Zn2VN3 (Cmc2_1) by derived from a search for surface states (r2SCAN) -> share of the crystal's semilocal gap that the face keeps 97 %
HgZn2Te3 (Cc) by derived from a search for surface states (r2SCAN+rVV10) (remark: may differ on a face or cut of like energy) -> share of the crystal's semilocal gap that the face keeps 100 %
Ga3AlP4 (I-42m) by derived from a search for surface states (r2SCAN) (remark: may differ on a face or cut of like energy) -> share of the crystal's semilocal gap that the face keeps 75 %
CaTa2O6 (Pnma) by derived from a search for surface states (r2SCAN) -> share of the crystal's semilocal gap that the face keeps 84 %